DFT results

Nb2Ir3 (I4/mmm); rMS-RPBEl; D(E) averaged from about 0.2 eV below to about 0.2 eV above EF 0.865 states/eV per atom
B20 MnSi (P2_13), (110) biaxial strain, ε = +0.5%; DFT-PBEsol; ρ_calc 6.075 g/cm^3; mean nearest-neighbour (NN) spacing 2.272 Å; shortest Si–neighbor distance in the first coordination shell 2.267 Å; largest Si–ligand distance in the first coordination shell 2.785 Å; relative change in the (110) interplanar spacing -0.276 %; vs lab value: unstrained MnSi (P213): density 5.9 g/cm³ (given as specific gravity)
Nb3TaVN5 (Cm), +1% biaxial strain in the (001) plane; DFT-r2SCAN; E_strain 4.257 meV/atom; ⟨σ∥⟩ (tension positive) 6.742 GPa
TiCuFeAl (F-43m); DFT-HSE06; bulk modulus B0 170 GPa
Ba2RuCdO6 (Fm-3m), constrained to the Ba2RuZnO6 lattice; LAK; D(E) averaged from about 0.2 eV below to about 0.2 eV above EF 0.516 states/eV per atom; spin polarization near EF 100 %; maximum local spin moment 1.523 Bohr magnetons
Zr3TiNb2Ge4 (Amm2), under +2.25% shear between [001] and [010]; DFT-r2SCAN; D(E) averaged from about 0.2 eV below to about 0.2 eV above EF 0.444 states/eV per atom; E_strain 2.766 meV/atom; shear stress τ 2.156 GPa
Sn2SiSSe5 (P3m1); revTPSS (remark: doubtful: it includes the strain energy of another functional's geometry); heat of formation -0.4 eV/atom
Mn5Ga3 (I4/mcm); DFT-PBEsol; D(E) averaged from about 0.4 eV below to about 0.4 eV above EF 0.855 states/eV per atom; spin polarization near EF 12.02 %; maximum local spin moment 2.319 Bohr magnetons
Eu2Au4AgSn3 (P-4m2); DFT-HSE06; theoretical band gap 0.0 eV
K2NaUCl6 (Fm-3m); PBEsol+SOC; maximum local spin moment 2.462 Bohr magnetons; max. abs. orbital moment on a single atom 4.360 Bohr magnetons
MgGe2 (P6/mmm); DFT-PBEsol; theoretical band gap 0.0 eV
La2CrAlO6 (P4/mmm); LAK (remark: not the ground state); magnetic moment 0.3 μB/atom